Formula; Space group; Case; Functional; Result
Al₂Ca₂Te₂S₃; P3̄m1; -; r2SCAN meta-GGA; heat of formation -1.54 eV per atom
ordered Ga₀.₅Al₁.₅O₃; P1̄; V_{O}; the study of a defect (r2SCAN, against HSE06's band edges); energy to form one oxygen vacancy in the most reducing (O-poor) limit, with the Fermi level at the centre of the band gap 2.04 eV